Computed values

DFT-PBEsol run on HfZrGe2O8 (I-4, tetragonal), (001) in-plane biaxial strain of -1% finished: me* = 0.77 mₑ
DFT (LDA) run on Al7As2Sb5 (R3m, rhombohedral) finished: me* = 0.12 mₑ
DFT (LDA) run on GaBNP (P-6m2, hexagonal), (0001) in-plane biaxial strain of +1%, no out-of-plane cell relaxation finished: me* = 0.21 mₑ
DFT-PBE run on Al8As7P (Pmm2, orthorhombic) (remark: doubtful) finished: me* = 0.39 mₑ